Within r2SCAN meta-GGA, B20-structured CoSi(001) / TiN(111) (N-terminated) coincidence interface containing interstitial B (minimum-energy site, areal solute density 1/1.15 nm⁻², commensurate 6:15 surface cells, θ = 0°, ε(TiN) = 1.5%, -2.4%) (remark: an idealized interface, with no sites tried inside the TiN; r2SCAN probably overstates its magnetism; may not be fully relaxed; the host has moments that may be an artifact; the interface was relaxed in a higher electronic state) is found to have a shortest B-N distance from the solute of 1.40 Å, a shortest B-Co distance from the solute of 1.86 Å, a Bader charge of the B solute of 0.64 e and a Voronoi volume of the B solute of 8.2 Å³.